DFT results

Task: estimate the HSE06 result for the (010) surface of SrYAuSe3 [P21/m] (4.1 Å film).
Answer: surface energy 0.49 J/m^2

Q: What does MACE-MPA-0 (machine-learned potential) give for a neutral vacant Mg site (Vac_Mg) in Ce2MgSi2 [P4/mbm, No. 127] (30 atoms per supercell, pure elements as reference)?
A: The E_form is 1.45 eV.

Q: What does sX-LDA give for the (0001) surface plane of Mg3BN3 [P6_3/m, No. 176] (8.9-Å-thick slab)?
A: The valence band maximum below the vacuum level is 5.55 eV.

Q: What does PBEsol give for S incorporated on the N sublattice (S_N) in Ga7N3As4 [R3, No. 146] (sublattice concentration 1/6)?
A: The computed widest gap in the density of states around EF is 0.240 eV and the computed energy gap between occupied and unoccupied states is 0.000 eV.

Q: What does r2SCAN+SOC give for the (010) surface plane of Ga2IrLa5 [Pbam, No. 55] (12.1-Å-thick slab)?
A: The density of states within about 0.2 eV of the Fermi energy is 1.015 states/eV per atom.

Q: What does SevenNet-0+D3(BJ) (machine-learned potential) give for a nanosheet of Sc2O2ClBr [Pmm2, No. 25] (N = 3 layers)?
A: The cleavage energy Ecl is 0.23 J/m^2.

Task: estimate the HISS result for vanadium incorporated on the In sublattice in InNb3 [Pm-3n, No. 223] (sublattice concentration 1/8).
Answer: density of states within about 0.4 eV of the Fermi energy 0.857 states/eV per atom

Q: What does PET-OMat-S (machine-learned potential) give for Co incorporated on the Pd sublattice (Co_Pd) (next to 8 Pd and 4 Ti) in Pd6TiSc [P4/mmm, No. 123] (sublattice concentration 1/24)?
A: The ΔE_sub is 0.83 eV.

Q: What does PET-OMat-S (machine-learned potential) give for the (11-20) surface plane of La2CaP [R-3m, No. 166] (8.0-Å-thick slab)?
A: The surface energy is 0.63 J/m^2.

Q: What does r2SCAN+rVV10 give for a neutral native K interstitial (K_i) in Mo2FeKO8 [P-3m1, No. 164] (36-atom supercell)?
A: The M_tot per cell is 14 μB and the largest single-site spin moment (m_max) is 3.909 μB.

Q: What does PBEsol give for the (0001) surface of hcp Hf [P63/mmc] (12.5 Å film)?
A: The surface energy is 1.88 J/m^2.

Task: estimate the TM result for a neutral B interstitial in Ti3VC2N2 [Cm] (32-atom cell).
Answer: density of states within about 0.4 eV of the Fermi energy 0.376 states/eV per atom